Simulation summary

Si: the Si(001) surface with 2 Cl and 1 Si added, structure 09d2d5 by r²SCAN => energy difference ΔE with respect to the starting configuration -0.14 eV